Simulation summary

With DFT (r2SCAN), we obtain for an ordered alloy with Sc on 1 of 6 Ga sites in GaN (space group P63mc) (wurtzite structure, neutral Ga5ScN6 cell of symmetry P31m, in tension along [0001], other stresses relaxed) an interatomic distance of the most elongated Ga-N neighbor pair at 16.2% strain in tension of 2.550 Å.